Simulation summary

| Compound | Symmetry | System | Functional | Result |
|---|---|---|---|---|
| AlZr5C2 | P-6m2 | Pb-on-Al substitution (PbAl), 1/4 substitution | r²SCAN | lattice parameter a 3.315 angstrom; length of lattice vector c 15.35 angstrom; mean dopant–neighbour distance over the 12 closest atoms 3.212 angstrom; per-atom volume change ΔV/V0 0.829 % |
| AuPdZr2 | P4/mmm | Hg-on-Au substitution (HgAu), 1/8 substitution | r²SCAN | lattice parameter a 4.342 angstrom; length of lattice vector c 4.017 angstrom; mean dopant–neighbour distance over the 12 closest atoms 3.019 angstrom; per-atom volume change ΔV/V0 0.427 % |
| tetradymite-type Sb2SeTe2 | - | Hg-on-Sb substitution (HgSb), 1/14 substitution | rVV10 | lattice parameter a 4.284 angstrom; length of lattice vector c 30.15 angstrom; mean dopant–neighbour distance over the 6 closest atoms 3.106 angstrom; per-atom volume change ΔV/V0 -0.717 % |
| PdLaGeN | P4/nmm | - | r²SCAN | lattice parameter a 3.978 angstrom; length of lattice vector c 8.876 angstrom |